Calculated properties

compound & symmetry & case & functional & remark & result \\
\hline
LiY$_{2}$OsO$_{6}$ & P2$_{1}$/c & - & r²SCAN & - & electric field gradient V$_{zz}$ at Os 3.36 ×10²¹ V/m²; asymmetry parameter of the electric field gradient at Os 0.73; Os NQCC (absolute value) 69.8 MHz; highest NQR transition frequency for Os 37.8 MHz \\
Cr2AlB2 & Cmmm & - & r²SCAN & - & Fermi-level density of states 0.13 per eV per atom \\
Mg$_{2}$AgAu & P4/mmm & - & r²SCAN & - & electric field gradient V$_{zz}$ at Au -2.66 ×10²¹ V/m²; asymmetry parameter of the electric field gradient at Au 0.00; Au NQCC (absolute value) 35.1 MHz \\
melt-quenched amorphous Al$_{50}$N$_{50}$ & - & Se atom occupying an Al site (Se$_{\mathrm{Al}}$), site average & HSE & this method failed its lab check in oxides; a learned potential made the glass & ε(0/2+) − E$_{v}$ 0.88 eV; E$_{c}$ − ε(0/2+) 2.63 eV \\
V$_{2}$O$_{3}$F & Cmcm & - & r2SCAN+U & - & root mean square displacement (RMSD) of V along the crystallographic a axis at 298 K 0.058 Å; square root of the b-axis mean-square displacement of V at 298 K 0.077 Å; r.m.s. amplitude of thermal vibration of V along the c-axis at T = 298 K 0.059 Å; root mean square displacement (RMSD) of O along the crystallographic a axis at 298 K 0.072 Å; square root of the b-axis mean-square displacement of O at 298 K 0.092 Å; r.m.s. amplitude of thermal vibration of O along the c-axis at T = 298 K 0.073 Å \\
tetragonal LaOF & - & S atom occupying a F lattice site (S$_{\mathrm{F}}$), growth conditions most conducive to defect formation & r2SCAN with HSE06 band edges & - & defect formation energy of the +2 charge state for E$_{F}$ at the valence band edge -0.56 eV; defect formation energy of the +1 charge state for E$_{F}$ at the valence band edge 0.52 eV \\
MgPtTaO$_{6}$ & P4$_{2}$nm & - & HSE & - & max. abs. magnetic moment per Pt atom (within atomic spheres) 0.37 μ_B; max. abs. magnetic moment per O atom (within atomic spheres) 0.12 μ_B \\
R-3 Y6WO12(10-11) on I-42d SiO2(101) & - & - & r2SCAN+rVV10 & - & work of separation 1.76 J m⁻²; interface dipole (ID) -2.32 eV \\
BiSbS$_{3}$ & C2/m & - & r2SCAN+rVV10 and r2SCAN & - & electron polaron effective mass 1.2 m_0 \\
trigonal ThCu$_{2}$P$_{2}$(0001)/orthorhombic PbBr$_{2}$(001) heterojunction & - & - & r2SCAN+rVV10 with HSE06 band edges & this method missed its lab check & ΔE$_{c}$ (ThCu$_{2}$P$_{2}$ relative to PbBr$_{2}$) -0.51 eV \\
MgV$_{2}$O$_{4}$ & P-1 & - & r2SCAN + spin-orbit coupling & - & MCA constant 0.21 MJ/m³; magnetocrystalline anisotropy energy 0.049 meV per magnetic atom \\
CoRuSn$_{4}$ & I422 & - & r²SCAN & - & average QTAIM charge of Co -0.20 e; average QTAIM charge of Ru -0.75 e; average QTAIM charge of Sn 0.24 e \\
TaWIr$_{2}$ & Pmmm & 193Ir Mössbauer spectrum & r²SCAN & - & ΔE$_{Q}$(Ir) -0.35 mm/s; electric field gradient V$_{zz}$ at Ir -2.17 ×10²¹ V/m²; asymmetry parameter of the electric field gradient at Ir 0.46 \\
HgFeF6 & P-1 & - & r2SCAN+U & - & electric field gradient V$_{zz}$ at Hg -32.6 ×10²¹ V/m²; asymmetry parameter of the electric field gradient at Hg 0.21; Hg NQCC (absolute value) 305 MHz; highest NQR transition frequency for Hg 154 MHz; electric field gradient V$_{zz}$ at Fe -0.63 ×10²¹ V/m²; asymmetry parameter of the electric field gradient at Fe 0.66 \\
BaAg$_{2}$AuBr$_{8}$ & P-1 & - & r2SCAN+rVV10 & - & electric field gradient V$_{zz}$ at Ag -4.25 ×10²¹ V/m²; asymmetry parameter of the electric field gradient at Ag 0.81 \\
Y$_{2}$CrVO$_{8}$ & F222 & - & r2SCAN+U & - & root mean square displacement (RMSD) of Y along the crystallographic a axis at 298 K 0.062 Å; square root of the b-axis mean-square displacement of Y at 298 K 0.072 Å; r.m.s. amplitude of thermal vibration of Y along the c-axis at T = 298 K 0.071 Å; root mean square displacement (RMSD) of Cr along the crystallographic a axis at 298 K 0.058 Å; square root of the b-axis mean-square displacement of Cr at 298 K 0.070 Å; r.m.s. amplitude of thermal vibration of Cr along the c-axis at T = 298 K 0.072 Å \\
SrNb$_{2}$O$_{6}$ & P2$_{1}$/c & Sr self-interstitial (Sr$_{\mathrm{i}}$) & r2SCAN with HSE06 band edges & further charges may be stable & E$_{c}$ − ε(+/2+) 0.37 eV \\
Eu$_{2}$(CN$_{2}$)Cl$_{2}$ & C2/m & - & r2SCAN + spin-orbit coupling & - & Eu orbital moment for magnetization along [1 0 0.35] -0.012 μ_B; Eu orbital magnetic moment (spin quantization axis along b) -0.010 μ_B \\
orthorhombic Ca$_{2}$Sn & - & N atom occupying a Sn lattice site (N$_{\mathrm{Sn}}$) & HSE & - & ε(0/+) − E$_{v}$ 0.18 eV; E$_{c}$ − ε(0/+) 0.21 eV \\
RbHgInCl4 & P21/m & - & r2SCAN+rVV10 & - & Hg NQCC (absolute value) 45.5 MHz; highest NQR transition frequency for Hg 23.3 MHz \\
BiTeSe$_{3}$ & P2$_{1}$/m & - & r2SCAN + spin-orbit coupling & The undoped crystal's own electrons and holes change the coefficient by 10 μV/K or more up to 10²¹ per cm³ at 300 K, up to 10²¹ at 600 K and up to 10²¹ at 900 K, and the second set's often at heavier doping and lower temperature too. Those values, of which some even have their sign reversed, hang on the overlap, and on giving electrons and holes the same relaxation time. r2SCAN can close a real gap. HSE06 gives these bands no gap & undoped Seebeck coefficient at 300 K 0 uV/K; undoped Seebeck coefficient at 600 K 0 uV/K; undoped Seebeck coefficient at 900 K -4 uV/K \\
KMnH$_{2}$Cl$_{8}$ & P-1 & - & r2SCAN+U+rVV10 & - & E$_{hull}$ 97 meV per atom; volumetric mass density 2.16 g/cm³ \\
Pn-3m Ag2O(100) on Pmn21 Ag3PS4(100) & - & - & r2SCAN+rVV10 & - & work of separation 0.86 J m⁻²; interface dipole (ID) 0.65 eV \\
HfTa$_{3}$Fe$_{8}$ & R3m & - & r2SCAN + spin-orbit coupling & - & m$_{orb}$(Hf) for M ∥ c -0.035 μ_B; Hf orbital moment for magnetization along the a axis -0.037 μ_B \\
Ge$_{2}$ON$_{2}$ & Cmc2$_{1}$ & Ge antisite on the N site (Ge$_{\mathrm{N}}$), assuming phase equilibrium with the bulk decomposition products & r2SCAN with HSE06 band edges & - & defect formation energy of the +2 charge state for E$_{F}$ at the valence band edge 0.52 eV \\
K$_{4}$Y$_{3}$MnS$_{8}$ & R-3m & - & HSE & - & calculated energy band gap 0.41 eV \\
Na$_{3}$GdF$_{7}$ & P1 & - & r²SCAN & - & calculated smallest direct band-gap energy E$_{g}$,dir 1.03 eV \\
AuTaS$_{2}$ & P-6m2 & - & r²SCAN & - & electric field gradient V$_{zz}$ at Au -39.3 ×10²¹ V/m²; asymmetry parameter of the electric field gradient at Au 0.00; Au NQCC (absolute value) 520 MHz; highest NQR transition frequency for Au 260 MHz \\
Ti$_{2}$FePtSb$_{2}$ & I-42d & - & HSE06 + spin-orbit coupling & - & undoped Seebeck coefficient at 900 K 247 uV/K \\
CuGa0.875B0.125Se2 & I-42d & random alloy & HSE & - & calculated bowing parameter b of the energy gap 0.90 eV \\
rhombohedral Ba$_{2}$BiSbO$_{6}$(01-12) on top of stannite Cu$_{2}$CdGeTe$_{4}$(001) & - & - & r2SCAN+rVV10 & - & work of separation 0.75 J m⁻²; interface dipole (ID) -2.06 eV \\
Hf$_{2}$Co$_{6}$B & P4/mmm & - & r2SCAN + spin-orbit coupling & - & m$_{orb}$(Hf) for M ∥ c -0.015 μ_B; m$_{orb}$(B) for M ∥ c 0.003 μ_B; Hf orbital moment for magnetization along the a axis -0.013 μ_B; B orbital moment for magnetization along the a axis 0.000 μ_B \\